Simulation summary

Ga2AlAs3 [P31m], Si substituting for Ga (site 1 of 2), 1 in 12
functional: HSE06
calculated width of the largest electronic gap close to EF: 1.186 eV
calculated gap between the highest occupied and lowest unoccupied levels: 0.000 eV

AlOCl (aluminium oxychloride), neutral chlorine vacancy in a sheet, calculated in a cell of 24 atoms
functional: HISS
remark: doubtful
calculated width of the largest electronic gap close to EF: 2.804 eV

FrRbSb3 [Fmmm], neutral Fr vacancy, 30-atom cell
functional: HSE06
calculated width of the largest electronic gap close to EF: 0.516 eV
calculated gap between the highest occupied and lowest unoccupied levels: 0.000 eV

Cd8Se7Te [Pm], As substituting for Se (site 4 of 5), 1 in 14
functional: HSE06
remark: doubtful: a missing or small moment may come from starting with too little spin, or none
calculated width of the largest electronic gap close to EF: 0.924 eV
calculated gap between the highest occupied and lowest unoccupied levels: 0.000 eV

Cd₅ZnSe₂Te₄ [P3m1]
functional: r2SCAN0
calculated width of the largest electronic gap close to EF: 2.077 eV
calculated gap between the highest occupied and lowest unoccupied levels: 2.077 eV

SrCaO2 [P4/mmm]
functional: vdW-DF-C09
calculated width of the largest electronic gap close to EF: 3.253 eV
calculated gap between the highest occupied and lowest unoccupied levels: 3.253 eV

BaLaAuTe₃ [P2₁/m]
functional: HLE17
calculated width of the largest electronic gap close to EF: 0.794 eV
calculated gap between the highest occupied and lowest unoccupied levels: 0.794 eV

Ta₂Sn₃SSe₉ [P1], neutral selenium vacancy (site 1 of 9), calculated in a cell of 30 atoms
functional: HISS
calculated width of the largest electronic gap close to EF: 0.329 eV
calculated gap between the highest occupied and lowest unoccupied levels: 0.329 eV